Simulation summary

Q: What does DFT-PBEsol give for a Co substitutional on Mn (CoMn) in lithium manganese phosphate in I-4, #82 (1 in every 5 substituted)?
A: The substitution energy is 1.7 eV.

Q: What does GFN1-xTB (tight binding) give for Ge4PbSiSn2 in Pm, #6?
A: The elastic Debye temperature is 215.5 K.

Q: What does SevenNet-0+D3(BJ) (machine-learned potential) give for a neutral missing S atom (VS) in demicheleite-(Br) (bismuth sulfobromide) (relative to the pure elements, supercell of 24 atoms)?
A: The formation energy is 1.7 eV.

Task: estimate the r²SCAN+rVV10 result for the NbO4Ti(100) surface in I-4m2, #119 (t_film = 3.9 Å) (remark: doubtful: it includes the strain energy of another functional's geometry).
Answer: surface energy 0.9 J/m²